{"compound": "Cl at the Σ3(112)[11̄0] symmetric tilt GB in fcc Ir", "system": "Ir-site substitution, solute areal density 2.76 nm⁻²", "method": "PBEsol + spin-orbit coupling + Landauer transport", "remark": "the same calculation in r2SCAN missed its lab check on pure metals' clean boundaries; may not be converged", "change in specific resistance relative to the clean grain boundary [fΩ m²]": 0.114, "Sharvin-corrected specific resistance [fΩ m²]": 0.715, "mean probability of electron backscattering at the interface [%]": 57.6, "Landauer conductance per unit cross-sectional area [×10¹⁵ S/m²]": 0.8057}
{"compound": "O solute at the Σ9 (114)[11̄0] STGB in bcc Mo", "system": "at interstitial sites, 2.37 atoms nm⁻² of solute", "method": "LAK + Landauer transport", "remark": "the same calculation in r2SCAN missed its lab check on pure metals' clean boundaries; may not be converged", "change in specific resistance relative to the clean grain boundary [fΩ m²]": 0.101, "Sharvin-corrected specific resistance [fΩ m²]": 1.06, "mean probability of electron backscattering at the interface [%]": 55.6, "Landauer conductance per unit cross-sectional area [×10¹⁵ S/m²]": 0.5259}